DFT results

BaZn₂(AsO₄)₂ [P2₁/c], N substituting for O (NO), reduced coordinates (0.24, 0.08, 0.82), position 4e by HSE06 -> (1+/0) donor level above the valence band 0.88 eV, (1+/0) donor level below the conduction band 4.32 eV, (0/1-) acceptor level above the valence band 2.83 eV, (0/1-) acceptor level below the conduction band 2.37 eV